Computed values

| compound | case | method | net Bader charge on Sn in the ground state [e] |
|---|---|---|---|
| monoclinic hafnia | hafnium-site tin complexed with oxygen-site sulfur, charge 0, on the O site with 3 Hf at 2.04 to 2.14 Å, atom: Sn with 5 O at 2.01 to 2.20 Å and 1 S at 2.31 Å, part of the defect | DFT (r2SCAN) | 2.38 |